Computed values

CF3 adsorbed on Si(100)-(2×1), with one Cl on each dimer atom, coverage 0.85 per nm², intact by ωB97M-V//r2SCAN+rVV10 (remark: not checked against measurements; a bond of the surface opens) → E_ads (negative for stable adsorption) -0.47 eV
the gas-phase reaction La(OEt)3 → La(OH)(OEt)2 + C2H4 by ωB97M-V//PBE0-D3(BJ) (remark: not checked against measurements) → single-step enthalpy barrier at 298 K 273.4 kJ mol⁻¹, Gibbs free energy of activation at 298 K and 1 bar (one step) 271 kJ mol⁻¹, Gibbs free energy of activation at 500 K and 1 bar (one step) 270 kJ mol⁻¹, Gibbs free energy of activation at 700 K and 1 bar (one step) 268 kJ mol⁻¹
an interstitial H2 molecule in amorphous In-Ga-Zn oxide (In:Ga:Zn = 1:4:1), mean over sites beside voids by HSE06 + transition-state theory with r2SCAN prefactors (remark: a learned potential made the glass; not checked against measurements) → log10(Γ/s⁻¹) for H2 site-to-site hopping via the lowest barrier, q = 0, T = 100 °C -3.2, log10(Γ/s⁻¹) for H2 site-to-site hopping via the lowest barrier, q = 0, T = 250 °C 1.3, log10(Γ/s⁻¹) for H2 site-to-site hopping via the lowest barrier, q = 0, T = 400 °C 3.7
Ga1 P1 (F-43m), Mn_Ga at the P core of the 30° Shockley partial dislocation, Burgers vector 1/6⟨112⟩, line along ⟨110⟩, glide plane (111), core structure: glide set, with its core atoms paired along the line, one defect per 15.4 Å of line by r2SCAN (remark: this method missed its lab check in Si; includes the potential of a charged line, which depends on the cell) → binding energy to the dislocation in charge state -1 (positive = attractive) 0.61 eV
InGaZnO4 (amorphous), O atom (bonded to 2 In and 1 Zn; 3.18 Å from the defect) at an O vacancy (charge 0; the missing O was bonded to 1 In, 1 Ga and 1 Zn; nearest metals In at 1.8 Å, Zn at 1.9 Å, Ga at 2.3 Å, In at 2.9 Å and In at 3.5 Å) by r2SCAN (remark: such values missed their lab check; a learned potential made the glass) → C_Q(¹⁷O) 4.68 MHz, quadrupolar asymmetry parameter ηQ 0.55
Si0.5Ge0.5(001)/SiO2 heterostructure with the Si0.5Ge0.5 epitaxially strained to Si, Si atom (bonded to 2 O at 1.65 Å, 1 Si at 2.30 Å and 1 Ge at 2.39 Å; 0.6 Å into the amorphous SiO2 from the interface) in a stack by HSE06 ΔSCF (remark: atoms' shifts narrowly missed their lab check; one small model of the interface; the alloy is an ordered stand-in; the frozen core made Si's shifts 12% too large in test molecules; includes this model's interface dipole) → Si 2p chemical shift from the average binding energy in the bulk-like region of the Si0.5Ge0.5 1.78 eV
Ti on the Ru site at the Σ3 (111)[1-10] symmetric tilt grain boundary of CsCl-type RuAl, 1.62 solute atoms per nm² by r2SCAN → d_min(Ti-Ru) 2.27 Å, d_min(Ti-Al) 2.65 Å, titanium solute charge by Bader partitioning 1.18 e, solute-induced expansion normal to the boundary (relative to the clean boundary) 0.02 Å
clean (-111)-oriented monoclinic ZrO2 surface, Cl atom (bonded to 2 Zr of the surface) of reacted Cl2 (split into Cl (on O) and Cl (on Zr)), coverage 0.75 per nm² by r2SCAN+rVV10 (remark: other products may be lower) → shortest Cl–Zr bond length to the surface 2.58 Å, distance from Cl to the farthest surface Zr atom bonded to it 3.01 Å, height h above the top non-H atom of the adsorbate-free slab 0.9 Å
Ir substituting for one Ni atom at a depth of 0.5 Å in Ni/Si-terminated NiSi(111), axes b < a < c by RPBE on rescaled rev-vdW-DF2 geometries (remark: the same calculation in rev-vdW-DF2 missed its lab check on pure metals) → substitution energy ΔE_sub (Ir source: solid Ir, Ni sink: bulk ferromagnetic Ni) -0.29 eV, E_segr from a like site at 4.0 Å depth to this site (negative if exothermic) 0.11 eV
Hg2AsF6 (C2/m), r2SCAN structure, axes a < c < b by HSE06 + Boltzmann transport with a constant mean free path (remark: the same calculation in r2SCAN missed its lab check; without dispersion, so weakly bound layers or chains may lie too far apart; so anisotropic that a polycrystal's value can lie far from the mean; numerically unsure, as it hardly conducts in one direction) → ordinary RH at 295 K (low-field limit, directional average, negative if electron-like) 21.4 ×10⁻¹⁰ m³/C
the gas-phase dissociative electron attachment e⁻ + TeH(NMe2) → TeH⁻ + NMe2 by r2SCAN-D4//ωB97X-D3(BJ) (remark: not checked against measurements) → thermochemical threshold at 0 K -0.55 eV
amorphous Cu80Al20, melt-quenched by r2SCAN on PBEsol geometries (remark: one sample is partly crystalline; a learned potential made the glass) → N(EF) 0.30 states/(eV atom)
a-SiCN:H (39 at.% H, Si36N22C28H54), reaction Si-C + HF → Si-F + H-C of one molecule with one Si-C bond, at one 1.91 Å bond picked as typical, with the attacked Si bonded to 1 N and 3 C, and the leaving C to 4 Si at angles of 99°, 102° and 108° to the bond, with the molecule beside it, before it reacts by r2SCAN+rVV10 (remark: the glass is a bond-switching model) → d(Si–C) between the attacked and leaving atoms 1.91 Å, distance from the molecule-derived F to the attacked Si site 3.22 Å, separation of the migrating hydrogen from the molecule-derived fluorine 0.99 Å, internuclear distance r from the migrating H to the leaving-group C 2.92 Å
perovskite BaTiO3 with 1 Al and 1 Ta both substituting for Ti per 8 formula units, lowest arrangement found, stress-free, space group Cm, pseudocubic axes a ≤ b ≤ c by r2SCAN+rVV10 (remark: not checked against measurements) → unit cell parameter a 3.993 Å, lattice parameter b 3.993 Å, cell length c 4.005 Å, V/f.u. 63.84 Å3, average bond angle at anions shared by neighboring octahedra 175.1 degrees, greatest deviation of any interaxial angle from 90° 0.1 degrees
β-Si3N4(0001) with 6.0 NH2 and 6.0 NH per nm², band of the rock of CH3 bonded to C (the lower in wavenumber of 2 such; 2 modes per cell) at the reacting site after the step N-H* + Hf(MeCp)2Me(OMe) → N-Hf(MeCp)2(OMe)* + CH4, 1.5 nm² cell by PBEsol (remark: not checked against measurements; the product may have lower forms; rough, from few k-points) → infrared band strength per cell, summed over the two in-plane axes 1.1 km/mol
La3 Os1 (Pnma), r2SCAN structure, axes c < a < b by LAK + Boltzmann transport with a constant mean free path (remark: not checked against measurements) → transverse ordinary magnetoresistance Δρ/ρ0 (three-axis mean, B × mean free path = 100 T·nm) 7.1 %, transverse ordinary magnetoresistance Δρ/ρ0 (three-axis mean, B × mean free path = 1000 T·nm) 140 %, longitudinal orbital MR (three-axis average, field × mean free path = 100 T nm) 3.7 %, longitudinal orbital MR (three-axis average, field × mean free path = 1000 T nm) 43 %
α-quartz SiO2 (P3_221), substitutional Zr on the Si site paired with a vacant O site (Zr_Si–Vac_O), charge 0, atom: Zr with 3 O at 1.92 to 1.94 Å, part of the defect by PBEsol ΔSCF on r2SCAN geometries (remark: such values missed their lab check, which had only other elements) → Zr 3d binding energy minus that of zirconium substituting for silicon in charge state 0 -0.16 eV
gas-phase dissociation SbEtCl2⁻ → SbCl2⁻ + C2H5 by ωB97M-V//ωB97X-D3(BJ) (remark: not checked against measurements; a ground state's spin is unsure) → D(0 K) 2.11 eV
SnS-type GeSe monolayer, at +2% strain along the zigzag axis with the other axis held, in a form with no polar shift, on the polar form's lattice by LDA (remark: not checked against measurements) → total energy with respect to the polar structure 30.23 meV per 4-atom cell
splitting of surface-bound WO(N(CH3)2) into surface-bound WO and N(CH3)2 fragments on the (110) face of tungsten by rev-vdW-DF2 → d(W–N) at the transition state for the bond being cleaved 3.00 Å, magnitude of the imaginary vibrational wavenumber at the saddle point, slab kept rigid 203 cm⁻¹, net atomic Bader charges summed over the adsorbate in the transition state -1.02 e, ZPE difference between transition state and initial state -0.05 eV
non-crystalline In-Zn oxide of metal composition In:Zn = 1:3, Zn atom (bonded to 5 O; to 4 O without the defect; 3.98 Å from the defect) at an O vacancy (charge +2; the missing O was bonded to 1 In and 3 Zn; nearest metals In at 2.1 Å, Zn at 2.3 Å, Zn at 2.7 Å, Zn at 3.1 Å and Zn at 3.2 Å) by HSE06 on r2SCAN geometries (remark: such values missed their lab check; a learned potential made the glass) → zinc-67 quadrupolar coupling C_Q -25.6 MHz
BiPdTe (P213), r2SCAN structure by HSE06 (remark: without dispersion, so weakly bound layers or chains may lie too far apart) → ballistic conductance per unit area across the (001) plane 0.355 ×10¹⁵ S/m², ballistic conductance per unit area across the (110) plane 0.331 ×10¹⁵ S/m², ballistic conductance per unit area across the (111) plane 0.335 ×10¹⁵ S/m²
reaction HF* → F* + H* on Mo/Si-terminated tetragonal MoSi2(110) by RPBE//rev-vdW-DF2 → intrinsic activation energy of the surface step, from the adsorbed reactant 0.46 eV, ETS relative to the gas-phase reactant 0.37 eV
the reaction chain-C6* → 2 CCC* on Si-terminated Mo3Si(110), chain-C6: a chain of bare carbon atoms by harmonic transition-state theory on r2SCAN+rVV10//rev-vdW-DF2 (remark: the same calculation in rev-vdW-DF2 missed its lab check on barriers; a much lower path may exist) → log10(k1/s⁻¹), forward step, T = 200 °C -10.1, log10(k1/s⁻¹), forward step, T = 300 °C -5.8, log10(k1/s⁻¹), forward step, T = 400 °C -2.8, log10 of the reverse reaction rate per site in s⁻¹ at unit coverages and 300 °C 0.1
decomposition of adsorbed Al(C2H5)2F to adsorbed Al(C2H5)F and adsorbed C2H5 on Al/Ni-terminated NiAl(110) by optB88-vdW//rev-vdW-DF2 (remark: this method puts whole depositions too far uphill) → reaction energy relative to isolated adsorbed species, without coadsorbate interactions 0.13 eV
regular network Zn-O bond near the interface of a-InGaZn4O7 with an a-HfO2 overlayer, 1.9 Å into the amorphous InGaZn4O7 from interface 2, total charge 0, reaction: Zn-O + H2O → Zn-OH + H-O by r2SCAN+rVV10 (remark: one path at one site in one model; not checked against measurements) → initial-state energy on the reaction path, measured from the bare neutral site and isolated H2O -0.84 eV, ΔETS vs. neutral site + H2O(g) 0.00 eV, final-state energy relative to the isolated neutral site and gas-phase H2O -0.37 eV
gas-phase DEA reaction e⁻ + PbF → Pb⁻ + F by r2SCAN-D4//ωB97X-D3(BJ) (remark: not checked against measurements) → thermochemical threshold at 0 K 3.52 eV
non-crystalline In-Zn oxide of metal composition In:Zn = 1:2, In atom (neighbours O at 2.03, 2.12, 2.18 and 2.24 Å; H at 1.86 Å; nearest metal Zn at 2.83 Å; 1.86 Å from the defect) at an O vacancy holding one H (charge +1; as H on metal; the missing O was bonded to 4 In; nearest metals In at 1.9 Å, In at 2.2 Å, In at 2.5 Å, Zn at 2.9 Å and In at 2.9 Å) by HSE06 on r2SCAN geometries (remark: such values missed their lab check, which had only other elements; a learned potential made the glass) → ¹¹⁵In quadrupolar coupling constant C_Q -221 MHz, quadrupolar asymmetry parameter ηQ 0.61
Al at the coincidence interface of Cu(111) with Ru(0001), substituting for Cu 3.2 Å from the interface plane, one solute atom per 0.72 nm², matched at 13:12 surface cells, rotated by 16.1°, Ru strained by -2.7% and -2.7% by r2SCAN (remark: not checked against measurements; an idealized interface, with no sites tried inside the Ru) → energy change on moving the solute from a substitutional site in bulk Cu to the segregation site -0.04 eV
amorphous In-Ga-Zn-O (In:Ga:Zn = 10:1:1), In atom (bonded to 5 O; 3.51 Å from the defect) at an O vacancy holding one H (charge -1; as H on metal; the missing O was bonded to 3 In; nearest metals Ga at 1.6 Å, In at 2.1 Å, In at 2.1 Å, In at 2.2 Å and In at 3.9 Å) by r2SCAN (remark: not checked against measurements; a learned potential made the glass; it may ionize in a larger cell; metals trap two of the electrons, and in HSE06 such forms are almost never as stable as charge +1; without the cell's charged background, about 0.2 eV higher per unit of positive charge; with the core hole its sign may differ) → initial-state In 1s core-level binding energy shift relative to the In average in the defect-free film 0.32 eV, initial-state chemical shift of the In 1s XPS binding energy from the same atom's defect-free value 0.01 eV
tin-doped HfO2, orthorhombic, space group Pbcn (No. 60), 37.5% cation-site doping, stress-free, one quasi-random Hf20Sn12O64 cell by PBEsol (remark: not checked against measurements; the monoclinic phase is strongly distorted) → total energy difference with respect to the monoclinic polymorph -6.0 meV per formula unit
monoclinic HfO2 (P21/c), interstitial H next to interstitial N, net spin 1 μB at charge +3 and 0 μB at charge +2, in a metastable form at charge +2 by HISS (remark: the pair isn't bound at some charges) → mass-weighted displacement ΔQ between charge states +3 and +2 3.56 amu^½ Å, largest single-atom relaxation between charge states +3 and +2 0.39 Å